Computed values

| compound | symmetry | method | result |
|---|---|---|---|
| ScNi3C | Pm-3m | DFT-r2SCAN | interband contribution to ε_2 at 0.5 eV 75; interband contribution to ε_2 at 0.75 eV 26; interband contribution to ε_2 at 1 eV 17; interband contribution to ε_2 at 1.25 eV 14; interband contribution to ε_2 at 1.5 eV 11; interband contribution to ε_2 at 2 eV 13 |
| RbSn4S8 | #12 | r2SCAN+rVV10 | interband contribution to ε_2 at 3 eV 1.1; interband contribution to ε_2 at 5 eV 6.7 |
| NiIrPt | #129 | DFT-r2SCAN | interband contribution to ε_2 at 0.5 eV 201; interband contribution to ε_2 at 0.75 eV 109; interband contribution to ε_2 at 1 eV 82; interband contribution to ε_2 at 1.25 eV 50; interband contribution to ε_2 at 1.5 eV 35; interband contribution to ε_2 at 2 eV 25 |
| HfTi3Al2 | P-3m1 | DFT-r2SCAN | interband contribution to ε_2 at 0.5 eV 23; interband contribution to ε_2 at 0.75 eV 19; interband contribution to ε_2 at 1 eV 28; interband contribution to ε_2 at 1.25 eV 27; interband contribution to ε_2 at 1.5 eV 26; interband contribution to ε_2 at 2 eV 22 |
| CoGe2 | #12 | DFT-r2SCAN | interband contribution to ε_2 at 0.5 eV 33; interband contribution to ε_2 at 0.75 eV 24; interband contribution to ε_2 at 1 eV 21; interband contribution to ε_2 at 1.25 eV 19; interband contribution to ε_2 at 1.5 eV 21; interband contribution to ε_2 at 2 eV 25 |
| CuAu2Zn | #123 | DFT-r2SCAN | interband contribution to ε_2 at 3 eV 7.8; interband contribution to ε_2 at 5 eV 4.9 |
| Zr2Se2S | C2/m | DFT-r2SCAN | interband contribution to ε_2 at 3 eV 4.8; interband contribution to ε_2 at 5 eV 8.3 |
| Y3Ni2Rh2Si4 | Immm | DFT-r2SCAN | interband contribution to ε_2 at 0.5 eV 67; interband contribution to ε_2 at 0.75 eV 56; interband contribution to ε_2 at 1 eV 33; interband contribution to ε_2 at 1.25 eV 21; interband contribution to ε_2 at 1.5 eV 20; interband contribution to ε_2 at 2 eV 13 |
| Zr3NbN | Pm-3m | DFT-r2SCAN | interband contribution to ε_2 at 3 eV 16; interband contribution to ε_2 at 5 eV 8.7 |
| Ba3Zn4Al2 | #12 | DFT-r2SCAN | interband contribution to ε_2 at 0.5 eV 69; interband contribution to ε_2 at 0.75 eV 39; interband contribution to ε_2 at 1 eV 28; interband contribution to ε_2 at 1.25 eV 25; interband contribution to ε_2 at 1.5 eV 20; interband contribution to ε_2 at 2 eV 11 |
| BaPdPtSn2 | #129 | DFT-r2SCAN | interband contribution to ε_2 at 3 eV 6.2; interband contribution to ε_2 at 5 eV 7.4 |
| Sc3Cu2Ga2 | #71 | DFT-r2SCAN | interband contribution to ε_2 at 0.5 eV 43; interband contribution to ε_2 at 0.75 eV 35; interband contribution to ε_2 at 1 eV 34; interband contribution to ε_2 at 1.25 eV 35; interband contribution to ε_2 at 1.5 eV 23; interband contribution to ε_2 at 2 eV 13 |
| SrPd2Sn2 | #11 | DFT-r2SCAN | interband contribution to ε_2 at 0.5 eV 46; interband contribution to ε_2 at 0.75 eV 55; interband contribution to ε_2 at 1 eV 39; interband contribution to ε_2 at 1.25 eV 29; interband contribution to ε_2 at 1.5 eV 18; interband contribution to ε_2 at 2 eV 8.7 |
| Dy4CrGa12 | #229 | DFT-r2SCAN | interband contribution to ε_2 at 0.5 eV 113; interband contribution to ε_2 at 0.75 eV 68; interband contribution to ε_2 at 1 eV 46; interband contribution to ε_2 at 1.25 eV 40; interband contribution to ε_2 at 1.5 eV 36; interband contribution to ε_2 at 2 eV 25 |
| Y2In5Sn | Pbam | DFT-r2SCAN | interband contribution to ε_2 at 3 eV 11; interband contribution to ε_2 at 5 eV 6.9 |
| CaMg2Pt | #63 | DFT-r2SCAN | interband contribution to ε_2 at 3 eV 5.7; interband contribution to ε_2 at 5 eV 3.0 |
| Zr2Ir3Si4 | #64 | DFT-r2SCAN | interband contribution to ε_2 at 0.5 eV 49; interband contribution to ε_2 at 0.75 eV 35; interband contribution to ε_2 at 1 eV 31; interband contribution to ε_2 at 1.25 eV 25; interband contribution to ε_2 at 1.5 eV 24; interband contribution to ε_2 at 2 eV 18 |
| SrPt8P2 | #12 | DFT-r2SCAN | interband contribution to ε_2 at 0.5 eV 78; interband contribution to ε_2 at 0.75 eV 50; interband contribution to ε_2 at 1 eV 40; interband contribution to ε_2 at 1.25 eV 34; interband contribution to ε_2 at 1.5 eV 29; interband contribution to ε_2 at 2 eV 19 |
| Sc6NiPt5 | #65 | DFT-r2SCAN | interband contribution to ε_2 at 3 eV 4.2; interband contribution to ε_2 at 5 eV 18 |
| Ca5Pd2Ga | #140 | DFT-r2SCAN | interband contribution to ε_2 at 0.5 eV 68; interband contribution to ε_2 at 0.75 eV 44; interband contribution to ε_2 at 1 eV 35; interband contribution to ε_2 at 1.25 eV 32; interband contribution to ε_2 at 1.5 eV 23; interband contribution to ε_2 at 2 eV 11 |
| Ir3PtB3 | R-3 | DFT-r2SCAN | interband contribution to ε_2 at 0.5 eV 79; interband contribution to ε_2 at 0.75 eV 60; interband contribution to ε_2 at 1 eV 51; interband contribution to ε_2 at 1.25 eV 41; interband contribution to ε_2 at 1.5 eV 29; interband contribution to ε_2 at 2 eV 20 |
| WCo2Ni | #139 | DFT-r2SCAN | interband contribution to ε_2 at 3 eV 37; interband contribution to ε_2 at 5 eV 9.3 |
| ordered Ti3In0.5Al0.5 | #187 | DFT-r2SCAN | interband contribution to ε_2 at 3 eV 15; interband contribution to ε_2 at 5 eV 6.7 |
| Co2HfIn | #123 | DFT-r2SCAN | interband contribution to ε_2 at 3 eV 15; interband contribution to ε_2 at 5 eV 13 |
| Mo2S3 | #11 | DFT-r2SCAN | interband contribution to ε_2 at 0.5 eV 12; interband contribution to ε_2 at 0.75 eV 11; interband contribution to ε_2 at 1 eV 9.9; interband contribution to ε_2 at 1.25 eV 11; interband contribution to ε_2 at 1.5 eV 10; interband contribution to ε_2 at 2 eV 11 |
| Y2MgRh3Ge4 | #115 | DFT-r2SCAN | interband contribution to ε_2 at 0.5 eV 73; interband contribution to ε_2 at 0.75 eV 53; interband contribution to ε_2 at 1 eV 30; interband contribution to ε_2 at 1.25 eV 21; interband contribution to ε_2 at 1.5 eV 16; interband contribution to ε_2 at 2 eV 10 |
| LaIrZnGe2 | I-4m2 | DFT-r2SCAN | interband contribution to ε_2 at 0.5 eV 50; interband contribution to ε_2 at 0.75 eV 38; interband contribution to ε_2 at 1 eV 34; interband contribution to ε_2 at 1.25 eV 23; interband contribution to ε_2 at 1.5 eV 23; interband contribution to ε_2 at 2 eV 19 |
| Sr2Pd6ZnAs | #12 | DFT-r2SCAN | interband contribution to ε_2 at 0.5 eV 32; interband contribution to ε_2 at 0.75 eV 31; interband contribution to ε_2 at 1 eV 29; interband contribution to ε_2 at 1.25 eV 22; interband contribution to ε_2 at 1.5 eV 19; interband contribution to ε_2 at 2 eV 19 |
| Ag2Au5Al | #55 | DFT-r2SCAN | interband contribution to ε_2 at 3 eV 6.4; interband contribution to ε_2 at 5 eV 4.6 |
| Cu6Ag | #71 | DFT-r2SCAN | interband contribution to ε_2 at 0.5 eV 28; interband contribution to ε_2 at 0.75 eV 6.3; interband contribution to ε_2 at 1 eV 2.6; interband contribution to ε_2 at 1.25 eV 1.4; interband contribution to ε_2 at 1.5 eV 0.93; interband contribution to ε_2 at 2 eV 7.0 |
| Ge2AsTe4 | C2/m | r2SCAN+rVV10 | interband contribution to ε_2 at 3 eV 16; interband contribution to ε_2 at 5 eV 8.1 |
| CaY3Zn4 | #123 | DFT-r2SCAN | interband contribution to ε_2 at 0.5 eV 50; interband contribution to ε_2 at 0.75 eV 24; interband contribution to ε_2 at 1 eV 16; interband contribution to ε_2 at 1.25 eV 11; interband contribution to ε_2 at 1.5 eV 13; interband contribution to ε_2 at 2 eV 16 |